Q: What does PET-OMat-S (machine-learned potential) give for Pb2HfZrO6 in P1 (at 3 GPa) (remark: without LO-TO splitting)?
A: The highest-frequency Γ mode without LO–TO splitting is 773 cm⁻¹.